Simulation summary

compound & symmetry & system & method & largest eigenvalue of the on-site force-constant matrix (all other atoms held fixed) [eV/Å²] & on-site force constant along the intermediate principal axis (all other atoms fixed) [eV/Å²] & smallest eigenvalue of the on-site force-constant matrix with all other atoms held fixed [eV/Å²] \\
\hline
IGZO (InGaZnO$_{4}$) & P2/m & nitrogen-on-oxygen substitution (N$_{O}$), Ga and Zn ordered in rows, charge -1, Cs symmetry, atom: the defect's N, with 2 Ga and 2 Zn as neighbours & DFT-r2SCAN & 26.4 & 21.8 & 11.2 \\